Simulation summary

Formula	Symmetry	System	Functional	Remark	Formation energy [eV/atom]
AgCu3Al3	R3m	-	SevenNet-l3i5 (machine-learned potential)	-	-0.1
Cu₅Ag₂	I4/mmm	starting from the Immm structure	BEEF-vdW	doubtful: it includes the strain energy of another functional's geometry	0.1
InHg₂CuSe₄	Cm	-	PBEsol	-	-0.3
GaMo₃C₂	P6₃/mmc	-	RPA@r2SCAN	-	-0.1